Computed values

Crystal  Case  Method  Remark  Adsorbate-induced VL shift vs. the surface before adsorption [eV]
α-cristobalite SiO2(101) with 2.4 OSiMe3 and 2.4 OH per nm²  intact adsorbed HCOOH, coverage 0.61 per nm²  r²SCAN on r²SCAN+rVV10 geometries  one of several forms of this termination; at best metastable, as a reacted form is lower  -0.08